Computed values

r²SCAN+rVV10 with HSE06 band edges predicts that the Cu(111)–single-layer WSe$_2$ interface (remark: this method failed a lab check: a barrier's change between two contacts, against spectra) has an n-type Schottky barrier of 0.633 eV and a p-type Schottky barrier of 1.12 eV.

DFT-r2SCAN gives amorphous Al2O3 on 4H-SiC (remark: a learned potential made the glass) a density of the dielectric of 2.84 g/cm3 and an electronic contribution to the insulator's dielectric constant of 2.61.

r²SCAN+rVV10 gives 2L-NbCoTe$_4$ (remark: this method failed a lab check: work of separation) an ideal work of separation of 0.359 J/m2.

DFT-r2SCAN gives the TlCuTiTe$_3$ (100) surface (P2$_1$/m) an E$_{vac}$ − E$_{VBM}$ of 3.76 eV.

r²SCAN+rVV10 predicts that Pm-3m SrTiO3(110) on F-43m AlP(110) has a work of separation W$_{sep}$ of 1.72 J/m2, a shortest nearest-neighbor distance across the interface of 1.83 Å and an interface dipole potential step ΔV of -1.94 eV.

r²SCAN+rVV10 predicts that a cubic Ir(111)/bcc Nb(100) stack, coincidence cell 4 has a work of separation W$_{sep}$ of 5.44 J/m2, a shortest nearest-neighbor distance across the interface of 2.51 Å and a work function difference (Ir minus Nb) of 1.97 eV.

r²SCAN+rVV10 predicts that Cd$_7$SnTe$_8$ (F-43m) has an average volume per atom of 36.0 Å³/atom.

r²SCAN+rVV10 predicts that a hexagonal ScB$_2$(11-20)/orthorhombic AlGaN$_2$(100) [wurtzite (11-20)] stack (remark: this method failed a lab check: work of separation) has a work of separation W$_{sep}$ of 2.93 J/m2.

r²SCAN+rVV10 gives a cubic ZnSe(110)/cubic CrN(100) stack a work of separation W$_{sep}$ of 0.692 J/m2, a shortest nearest-neighbor distance across the interface of 2.07 Å and an interface dipole potential step ΔV of 1.01 eV.

r²SCAN+rVV10 with HSE06 band edges gives cubic Ir(110) deposited on hexagonal AlN(11-20) (remark: this method failed a lab check: a barrier's change between two metals on one substrate) an n-type Schottky barrier of 3.14 eV and a p-type Schottky barrier of 2.51 eV.

r²SCAN+rVV10 predicts that a hexagonal Ti(10-11)/antifluorite Li$_2$O(111) stack (remark: this method failed a lab check: work of separation) has a work of separation W$_{sep}$ of 1.05 J/m2.

r²SCAN+rVV10 with HSE06 band edges gives Fm-3m Ar(110) on C2/c Bi2Se3O10(110) a valence-band edge of Ar above that of Bi$_2$Se$_3$O$_{10}$ of -2.99 eV and a conduction-band edge of Ar above that of Bi$_2$Se$_3$O$_{10}$ of 2.73 eV.

a dielectric-dependent hybrid + SOC gives the K$_{0.5}$Na$_{0.5}$Ta$_{0.5}$Sb$_{0.5}$O$_3$/AgTaO$_3$ heterojunction (substrate: KNb$_{0.5}$Sb$_{0.5}$O$_3$(001)) (remark: this method failed a lab check: barrier for electrons) a conduction-band edge of AgTaO$_3$ above that of K$_{0.5}$Na$_{0.5}$Ta$_{0.5}$Sb$_{0.5}$O$_3$ of -0.969 eV.

r²SCAN+rVV10 with HSE06 band edges gives Cu3Au-type PaIr$_3$(100) deposited on cubic BaZrO$_3$(100) (remark: this method failed a lab check: a barrier's change between two metals on one substrate) an n-type Schottky barrier of 1.70 eV and a p-type Schottky barrier of 2.98 eV.

r²SCAN+rVV10 gives Pnma Cr3C2(001) on Pm-3m BaSnO3(110) a shortest nearest-neighbor distance across the interface of 1.83 Å and an interface dipole potential step ΔV of 0.330 eV.

r²SCAN+rVV10 predicts that a tetragonal Zr$_2$Si(101)/hexagonal AlN(10-10) stack (remark: this method failed a lab check: work of separation) has a work of separation W$_{sep}$ of 2.24 J/m2.

r²SCAN+rVV10 gives an orthorhombic CaZrO$_3$(100)/orthorhombic CaTiO$_3$(001) stack a work of separation W$_{sep}$ of 2.73 J/m2, a shortest nearest-neighbor distance across the interface of 1.94 Å and an interface dipole potential step ΔV of 0.0915 eV.

r²SCAN+rVV10 predicts that a rhombohedral GaF$_3$(0001)/cubic CdTe(111)A stack, coincidence cell 2 has a work of separation W$_{sep}$ of 1.07 J/m2, a shortest nearest-neighbor distance across the interface of 2.27 Å and an interface dipole potential step ΔV of 1.90 eV.

r²SCAN+rVV10 with HSE06 band edges predicts that Fm-3m SrF2(110) on F-43m CdTe(110) has a valence-band edge of SrF$_2$ above that of CdTe of -4.03 eV and a conduction-band edge of SrF$_2$ above that of CdTe of 3.75 eV.

r²SCAN+rVV10 gives P63mc AlN(0001)A on P63/mmc Sc2O2S(0001) a work of separation W$_{sep}$ of 3.55 J/m2, a shortest nearest-neighbor distance across the interface of 1.78 Å and an interface dipole potential step ΔV of -1.86 eV.

DFT-r2SCAN predicts that Sc$_3$CuO (Pm-3m) has an average volume per atom of 16.1 Å³/atom.

r²SCAN+rVV10 gives a rutile CoF$_2$(100)/TiO$_2$(101) (I4$_1$/amd) stack a work of separation W$_{sep}$ of 0.865 J/m2, a shortest nearest-neighbor distance across the interface of 1.88 Å and an interface dipole potential step ΔV of -0.192 eV.

r²SCAN+rVV10 predicts that a hexagonal Ti$_2$InN(0001)/bcc Na(110) stack has a work of separation W$_{sep}$ of 1.49 J/m2, a shortest nearest-neighbor distance across the interface of 2.97 Å and a work function difference (Ti$_2$InN minus Na) of 1.84 eV.

r²SCAN+rVV10 predicts that Fm-3m Au(111) on Fd-3m C(111) (remark: this method failed a lab check: work of separation) has a work of separation W$_{sep}$ of 0.829 J/m2.

r²SCAN+rVV10 predicts that a cubic BaMoO$_3$(100)/hexagonal CaP(10-10) stack has a shortest nearest-neighbor distance across the interface of 2.32 Å and an interface dipole potential step ΔV of 0.260 eV.

r²SCAN+rVV10 with HSE06 band edges gives fcc Cu(111) deposited on cubic C(111) (remark: this method failed a lab check: a barrier's change between two metals on one substrate) an n-type Schottky barrier of 4.53 eV and a p-type Schottky barrier of 0.776 eV. Experimentally, Cu on C (diamond) has a Schottky barrier for holes of 1.5 eV (film, (100) face, 298 to 973 K, B-doped about 1e17 cm-3, I-V thermionic emission fit).

r²SCAN+rVV10 predicts that a film of fcc Al(100) on tetragonal K2PtCl4(111) (remark: this method failed a lab check: work of separation) has a work of separation W$_{sep}$ of 0.686 J/m2.

r²SCAN+rVV10 predicts that an orthorhombic Ag$_3$Sn(001)/zircon-type ZrSiO$_4$(110) stack has a shortest nearest-neighbor distance across the interface of 2.29 Å and an interface dipole potential step ΔV of -0.178 eV.

r²SCAN+rVV10 with HSE06 band edges predicts that hexagonal GaS(0001) deposited on cubic ZrO$_2$(111) has a valence-band edge of GaS above that of ZrO$_2$ of 1.13 eV and a conduction-band edge of GaS above that of ZrO$_2$ of -1.59 eV.

r²SCAN+rVV10 with HSE06 band edges predicts that cubic HfC(100) deposited on rock-salt MgO(100) (remark: this method failed a lab check: a barrier's change between two metals on one substrate) has an n-type Schottky barrier of 3.67 eV and a p-type Schottky barrier of 3.03 eV.

HSE06 + SOC predicts that the In$_{0.25}$Ga$_{0.75}$As$_{0.3125}$Sb$_{0.6875}$/AlGaSb (Al fraction 0.6875) heterojunction (substrate: InAs(001)) has a conduction-band edge of Al$_{0.6875}$Ga$_{0.3125}$Sb above that of In$_{0.25}$Ga$_{0.75}$As$_{0.3125}$Sb$_{0.6875}$ of 0.791 eV, a valence-band edge of In$_{0.25}$Ga$_{0.75}$As$_{0.3125}$Sb$_{0.6875}$ above that of Al$_{0.6875}$Ga$_{0.3125}$Sb of 0.171 eV, a calculated bandgap of In$_{0.25}$Ga$_{0.75}$As$_{0.3125}$Sb$_{0.6875}$ of 0.336 eV and a calculated bandgap of Al$_{0.6875}$Ga$_{0.3125}$Sb of 1.30 eV.

r²SCAN+rVV10 with HSE06 band edges gives cubic HfPdSn(100) deposited on orthorhombic PtGeSe(010) a valence-band edge of HfPdSn above that of PtGeSe of 0.431 eV and a conduction-band edge of HfPdSn above that of PtGeSe of 0.114 eV.